Q: What does rev-vdW-DF2 give for CH$_3$CH(CH$_3$)NCHCH$_3$* → CH$_3$CH(CH$_3$)NCCH$_3$* + H* on the Al-terminated NiAl(100) surface (remark: this method missed its lab check)?
A: The activation energy from the adsorbed reactant is 0.48 eV and the E$_{TS}$ − E(gas-phase reactant) is -1.95 eV.

Q: What does optB88-vdW//rev-vdW-DF2 give for the dissociation of adsorbed N$_2$O into adsorbed N$_2$ and O on Mo(110) at an EtCp precoverage of 2.3 nm⁻² (simulation cell of 1.75 nm² in the surface plane) (remark: the same calculation in rev-vdW-DF2 missed its lab check on clean surfaces' barriers; an adsorbed state may be short-lived; it may split as it lands)?
A: The activation energy from the adsorbed reactant is 0.03 eV.

Q: What does rev-vdW-DF2 give for the dissociation step *CHC → *CH + *C on the (100) facet of Rh (remark: this method missed its lab check)?
A: The activation energy from the adsorbed reactant is 1.13 eV.

Q: What does rev-vdW-DF2 give for the formation of NiCl* and Cl* from NiCl$_2$* on the Ni/Si-terminated NiSi(111) slab with CH$_3$ preadsorbed at a surface density of 5.2 nm⁻² (simulation cell of 1.16 nm² in the surface plane) (remark: this method missed its lab check on clean surfaces' barriers; the layer rearranges into a higher form than its reference, and a lower one may exist; it may split as it lands; the barrier may be too high, as the path starts above the reactants' lowest state)?
A: The activation energy from the adsorbed reactant is 0.65 eV.

Task: estimate the rev-vdW-DF2 result for CCHCH$_2$CHCCHCH$_2$CO* → CCHCH$_2$CHCCHCHCO* + H* on Pt(111) (remark: this method missed its lab check).
Answer: activation energy from the adsorbed reactant 0.84 eV

Task: estimate the r2SCAN+rVV10//rev-vdW-DF2 result for the reaction Ru(EtCp)(dmpd)* → Ru(CH3C(CH2)CHC(CH2)CH2)(EtCp)* + H* on Ru(10-15) precovered with 5.9 NH per nm² (1.69 nm² cell, dmpd: 2,4-dimethylpentadienyl) (remark: the same calculation in rev-vdW-DF2 missed its lab check on clean surfaces' barriers; the layer rearranges into a higher form than its reference, and a lower one may exist; the barrier may be far too high, as the path may not begin at the reactant's lowest pose; the search may have missed a lower arrangement of the layer).
Answer: activation energy from the adsorbed reactant 1.34 eV

Task: estimate the rev-vdW-DF2 result for the elementary step CH$_3$CHCHC(CH$_3$)O* → CH$_3$CCHC(CH$_3$)O* + H* on the Al/Cu-terminated η2-CuAl(001) surface, with cell axes ordered b < c < a (remark: this method missed its lab check).
Answer: activation energy from the adsorbed reactant 1.49 eV and E$_{TS}$ − E(gas-phase reactant) -1.34 eV

Q: What does rev-vdW-DF2 give for the reaction SiH3CH3* → CH3* + SiH3* on Co/Si-terminated CoSi(100) precovered with 6.8 CH3 per nm² (simulation cell of 1.17 nm² in the surface plane) (remark: this method missed its lab check on clean surfaces' barriers; the layer rearranges into a higher form than its reference, and a lower one may exist)?
A: The activation energy from the adsorbed reactant is 1.38 eV, the transition-state energy relative to the separately adsorbed products is 0.88 eV and the E$_{TS}$ − E(gas-phase reactant) is 0.94 eV.

Q: What does RPBE//rev-vdW-DF2 give for the reaction Al(N(CH3)2)2I* → Al(N(CH3)2)2* + I* on Al/Cu-terminated θ-CuAl2(101)?
A: The activation energy from the adsorbed reactant is 0.45 eV and the E$_{TS}$ − E(gas-phase reactant) is -0.44 eV.

Q: What does r2SCAN+rVV10//rev-vdW-DF2 give for CHCC* → CCC* + H* on Al/Ru-terminated RuAl(110) (remark: the same calculation in rev-vdW-DF2 missed its lab check; the slab's lower magnetic state isn't used)?
A: The activation energy from the adsorbed reactant is 0.89 eV.

Task: estimate the RPBE//rev-vdW-DF2 result for Cl transfer to the surface (SiH$_2$Cl$_2$* → SiH$_2$Cl* + Cl*) on the Si-terminated TaSi$_2$(10-12) slab with a preadsorbed Ta layer of 17.7 atoms nm⁻² (simulation cell of 1.53 nm² in the surface plane) (remark: the surface itself rearranges; an adsorbed state may be short-lived; it may split as it lands; the layer has a lower arrangement that the search missed; further bonds break past the saddle).
Answer: activation energy from the adsorbed reactant 0.02 eV

Task: estimate the rev-vdW-DF2 result for the decomposition of SiH$_4$* to SiH$_3$* + H* over silicon-terminated tetragonal WSi$_2$(112) with preadsorbed oxygen (14.5 atoms/nm²) (simulation cell of 1.24 nm² in the surface plane) (remark: this method missed its lab check on clean surfaces' barriers; the surface itself rearranges; the layer has a lower arrangement that the search missed; the barrier may be too high, as the path starts above the reactants' lowest state; the layer rearranges into a higher form than its reference, and a lower one may exist; may include a further rebuilding of the surface).
Answer: activation energy from the adsorbed reactant 2.16 eV

Task: estimate the RPBE//rev-vdW-DF2 result for the step SiI* → I* + Si* on HfSi(210) (Si termination, axes b < c < a).
Answer: activation energy from the adsorbed reactant 0.10 eV

Task: estimate the optB88-vdW//rev-vdW-DF2 result for CH$_3$CO* → CH$_3$C* + O* on Ir(100) (remark: the same calculation in rev-vdW-DF2 missed its lab check).
Answer: activation energy from the adsorbed reactant 0.53 eV

Task: estimate the r2SCAN+rVV10//rev-vdW-DF2 result for SiCl$_3$I* → SiCl$_3$* + I* on Co/Si-terminated CoSi$_2$(110) (remark: the same calculation in rev-vdW-DF2 missed its lab check).
Answer: activation energy from the adsorbed reactant 0.45 eV and E$_{TS}$ − E(gas-phase reactant) -0.36 eV

Task: estimate the RPBE//rev-vdW-DF2 result for the reaction Ni(CH2CHCH2)(Cp)* → Ni(CH2CCH2)(Cp)* + H* on Si-terminated NiSi2(111) precovered with 15.6 Ni per nm² (simulation cell of 1.15 nm² in the surface plane).
Answer: activation energy from the adsorbed reactant 1.17 eV and E$_{TS}$ − E(gas-phase reactant) 0.82 eV